Calculated properties

LDA gives a two-dimensional structure of ordered Sn0.5Ge0.5Bi2Te4 in No. 2 (2 layers) an electron affinity of 4.65 eV.